DFT results

1. Ge2AsTe6 [C2/c], Se at an interstitial site (Se_i): r2SCAN+rVV10 change in total magnetic moment of the cell on adding one Se atom 0.00 Bohr magnetons